Calculated properties

## tetragonal SnGe2N4 (I-42d, #122)
optB88-vdW results
electron effective mass m*: 0.14 m_e

## orthorhombic lead diiodide (Cmce, #64), sheet, number of layers: 2
LDA results
electron effective mass m*: 0.25 m_e

## rhombohedral InGa2AlO6 (R3, #146)
PBE results
electron effective mass m*: 0.27 m_e

## monoclinic hafnium germanate (C2/m, #12)
PBE results
electron effective mass m*: 0.50 m_e

## rhombohedral GeSb2Se4 (R3m, #160)
r2SCAN+rVV10 results
remark: doubtful
electron effective mass m*: 0.17 m_e

## monoclinic BiSbSe2Te (P2/m, #10)
PBE+D3(BJ) results
electron effective mass m*: 0.11 m_e

## rhombohedral molybdenum(IV) sulfide, sheet, layer number N = 1
PBE+D3(BJ) results
electron effective mass m*: 0.48 m_e

## rhombohedral cadmium(II) chloride (R-3m, #166), sheet, layer number N = 1
LDA results
electron effective mass m*: 0.44 m_e

## monoclinic BiSbSTe2 (Cm, #8)
r2SCAN results
electron effective mass m*: 0.17 m_e

## rhombohedral In2GaAlO6 (R3, #146)
vdW-DF-cx results
electron effective mass m*: 0.23 m_e

## trigonal ordered In0.5Ga0.5Se (P3m1, #156), sheet, number of layers: 4
LDA results
electron effective mass m*: 0.13 m_e

## triclinic ScInSiGeO7 (P1, #1)
PBEsol results
electron effective mass m*: 0.43 m_e

## Mg6P3Br2Cl (R32)
GLLB-SC results
electron effective mass m*: 0.34 m_e

## rhombohedral Cu3AgO2 (R-3m, #166)
optB88-vdW results
electron effective mass m*: 1.03 m_e

## gamma-GaSe (R3m)
r2SCAN+D3(BJ) results
electron effective mass m*: 0.14 m_e
experiment: GaSe (phase not stated): electron mass = 0.5 m_e (in the basal plane)

## hexagonal boron nitride (P-6m2, #187)
r2SCAN+rVV10 results
electron effective mass m*: 0.79 m_e

## monoclinic W3MoSe3S3Te2 (Pm, #6)
r2SCAN+D3(BJ) results
electron effective mass m*: 0.68 m_e

## monoclinic Mo3Se5Te (Cm, #8)
r2SCAN+D3(BJ) results
remark: doubtful
electron effective mass m*: 0.63 m_e

## triclinic Al3In3Ga2P6As2 (P1, #1)
PBEsol results
electron effective mass m*: 0.15 m_e

## monoclinic ScInSi2O7 (C2, #5)
PBEsol results
electron effective mass m*: 0.52 m_e

## Zn3CdTeSe2S (Cm)
r2SCAN results
electron effective mass m*: 0.13 m_e

## YScAl2N4 (Cmmm)
PBE results
electron effective mass m*: 0.25 m_e

## monoclinic Ga4Te2SeS (Cm, #8)
r2SCAN+D3(BJ) results
remark: doubtful
electron effective mass m*: 0.32 m_e

## W2MoS4Se2 (Cm)
r2SCAN+rVV10 results
electron effective mass m*: 0.59 m_e

## orthorhombic ZrSnSi2O8 (Immm, #71)
RPBE results
electron effective mass m*: 0.31 m_e

## monoclinic ordered Mg0.5Zn0.5I2 (P2/m, #10), sheet, number of layers: 2
r2SCAN+rVV10 results
electron effective mass m*: 0.38 m_e

## monoclinic MgPb3I8 (P2/m, #10), sheet, number of layers: 2
PBE+D3(BJ) results
electron effective mass m*: 0.28 m_e

## monoclinic Sb2SeTe2 (Pm, #6), sheet, layer number N = 1
LDA results
electron effective mass m*: 0.10 m_e

## CsRbCd2Br6 (Fm-3m)
rev-vdW-DF2 results
electron effective mass m*: 0.14 m_e

## alpha-mercurous molybdate (C2/c, #15), sheet, layer number N = 1
r2SCAN+rVV10 results
electron effective mass m*: 0.51 m_e

## orthorhombic MgCdZnO3 (Imm2, #44)
PBEsol results
electron effective mass m*: 0.17 m_e

## rhombohedral KNaSb2O6 (R3, #146)
PBE results
electron effective mass m*: 0.42 m_e